First-principles data

compound & space group & functional & permittivity at 633 nm (ε1) & permittivity at 633 nm (ε2) \\
\hline
La$_{2}$Pd$_{2}$Ag & P4/mbm & r2SCAN & -3.5 & 14 \\
Ba$_{3}$Mg$_{2}$Sb$_{4}$ & C2/m & r2SCAN+rVV10 & 15 & 4.7 \\